First-principles data

r2SCAN+rVV10 gives an F atom (bonded to P of the surface; one of 2 alike) of reacted NF3 (split into N (on In and P), 2 × F (on P) and F (on In)) on clean (110) surface of InP (coverage 0.68 × 10¹⁴ cm⁻²) (remark: other products may be lower) a fluorine–phosphorus bond distance to the surface of 1.63 Å and a vertical position with respect to the top non-H surface atom prior to adsorption of 0.7 Å.